Calculated properties

According to RPBE//r²SCAN+rVV10, the reaction IiPr → C9H15N2* + H* (by C-H scission; IiPr = 1,3-diisopropylimidazol-2-ylidene) on clean Ru(0001) surface (cell footprint 1.01 nm²) (remark: r2SCAN+rVV10 missed its lab check on barriers; crowded by its periodic images) has an ETS − EIS, with the adsorbed state as initial state (IS) of 0.80 eV and an apparent barrier (transition state vs. separated reactants) of 0.73 eV.

At the HSE06 + Boltzmann transport with a constant mean free path level, cubic NiHg4 in Im-3m (r2SCAN-optimized geometry) (remark: the same calculation in r2SCAN missed its lab check) shows a Hall carrier concentration nH at 295 K (from the magnitude of the mean RH) of 1.54 ×10²² cm⁻³ and a μH/λ at 295 K (mean free path λ in nm) of 1.78 cm²/(V s).

At the rev-vdW-DF2 level, the band of the rock of NH2 bonded to Al (6 modes per cell) on NH2/H-terminated AlN(10-10) (one NH2 on each surface Al, one H on each surface N) (cell covering 0.9 square nanometres) shows an ω_harm (intensity-weighted mean) of 726 1/cm.

At the scalar-relativistic CCSD(T) level, the Mo–Cd pair (neutral atoms, isolated) (energies in the center-of-mass system, collision at zero impact parameter, lowest state found) (remark: not checked against measurements) shows a distance of closest approach at 1 eV of 2.306 Å, a distance of closest approach at 3 eV of 2.093 Å, a distance of closest approach at 10 eV of 1.802 Å, a distance of closest approach at 30 eV of 1.506 Å, a distance of closest approach at 100 eV of 1.186 Å and a distance of closest approach at 300 eV of 0.931 Å.

According to transition-state theory on rev-vdW-DF2//r²SCAN+rVV10, tetraisopropoxohafnium adsorbed on a full inhibitor layer of bis(dimethylamino)dimethylsilane (bound by SiMe2(NMe2)2 → SiC4H12N* + C2H6N*; 1.3 per nm²), less one molecule per cell, on clean W(110) surface (1.48 nm² supercell, gas pressure 10 Pa) (remark: not checked against measurements; with estimated vibrations) has a log10(equilibrium coverage) of the molecularly adsorbed species at 250 °C, as a fraction of sites and with reactions neglected of 0.0.

At the r²SCAN+rVV10//rev-vdW-DF2 level, BHI2 adsorbed on Mo(321) (remark: the same calculation in rev-vdW-DF2 missed its lab check; some starts fell apart, so it may be short-lived) shows an Ead (negative = bound) of -1.57 eV and an E_form (ref. HI(g), BH3(g), H2(g)) of -2.83 eV.

At the r²SCAN+rVV10 level, the etch step (*O)3SiF + CF4(g) → (*O)2SiF2 + *OCF3 (CF4 breaking the Si-O back bond) on hydroxylated α-cristobalite SiO2(101) (4.9 OH/nm², single silanols) (computational cell spanning 1.63 nm² in the surface plane) (remark: this method missed its lab check on barriers) shows an E(TS) − E(adsorbed reactants) of 3.33 eV, an E(TS) − E(separated reactants) of 3.09 eV, an activation energy of the reverse reaction of 2.81 eV and an overall forward barrier (maximum energy rise between any two states in reaction order) of 3.33 eV.

At the HSE06 on r²SCAN geometries level, a Ga atom (neighbours O at 1.86, 1.91, 1.95, 1.97 and 2.02 Å; H at 1.90 Å; nearest metal Zn at 2.86 Å; 1.9 Å from the defect) at interstitial H (charge 0; as H on metal; nearest metals Ga at 1.9 Å, Zn at 2.6 Å, Ga at 2.7 Å, Ga at 2.8 Å and In at 2.9 Å) in amorphous In-Ga-Zn oxide (In:Ga:Zn = 2:1:1) (remark: a learned potential made the glass; this method's Ga and In couplings were 30 to 70% too small in two measured radicals; the isotropic part lacks core polarization; this form is never the stable one in HSE06) shows an A_iso(⁶⁹Ga) of -216 MHz, a ⁶⁹Ga hyperfine tensor eigenvalue closest to zero of -188 MHz, a ⁶⁹Ga hyperfine coupling Ayy (intermediate-magnitude principal value) of -228 MHz and a principal value of A(⁶⁹Ga) with the largest magnitude of -230 MHz.

At the HSE06 on r²SCAN+rVV10 geometries level, a stack of α-In2Se3-type In2S3 (fourfold side up), α-In2Se3-type In2S3 (fourfold side down) and α-In2Se3-type In2S3 (fourfold side up) (bottom to top) in AcBbA BcCaB CbAaC stacking (sites lettered from the bottom, anions in capitals) (remark: not checked against measurements) shows a valence band edge vs. the vacuum level above the top surface (at 0.39 of the way along Γ→K) of -5.995 eV, a layer-projected weight of the valence band maximum (VBM) on layer 1 from the bottom of 0.00 %, a layer-projected weight of the valence band maximum (VBM) on layer 2 from the bottom of 50 %, a layer-projected weight of the valence band maximum (VBM) on layer 3 from the bottom of 50 %, a conduction band minimum at Γ relative to the top vacuum level of -4.213 eV and a layer-resolved CBM weight (layer 1, numbered bottom to top) of 41 %.

At the r²SCAN with HSE06 band edges level, a beryllium substitutional on copper (Be_Cu) in cuprite Cu2O (at the chemical-potential limit giving the lowest formation energy, Δμ(Be) = -4.38 eV, Δμ(Cu) = 0 eV (elemental references)) (remark: not checked against measurements) shows an E_f(q = +1, EF = E_VBM) of 1.82 eV, an E_f(q = -1, EF = E_VBM) of 5.25 eV and a formation energy ΔEf with the Fermi level at the center of the bandgap of 2.84 eV.

At the r²SCAN-D4//PBE0-D3(BJ) level, the gas-phase reaction YCl2(NHMe) → YCl2 + NHMe (remark: not checked against measurements) shows a bond dissociation enthalpy (BDE) at 298 K of 372.1 kJ/mol.

According to harmonic transition-state theory on RPBE//rev-vdW-DF2, the reaction Ti(N(CH3)2)2(NH3)Cl* → Ti(N(CH3)2)2(HCl)(NH2)* on N/Ti-terminated TiN(100) has a log10 of the rate constant of the forward reaction in s⁻¹ at 200 °C of -2.6, a log10 of the rate constant of the forward reaction in s⁻¹ at 300 °C of 0.2 and a log10 of the rate constant of the forward reaction in s⁻¹ at 400 °C of 2.3.